First-principles data

PBEsol predicts that B segregated at the Σ5 (210)[001] symmetric tilt grain boundary in bcc W (0.90 nm² per solute atom) (remark: the same calculation in r2SCAN missed its lab check) has a segregation energy from an interstitial site in bulk W (negative if bound) (most stable site) of -4.16 eV.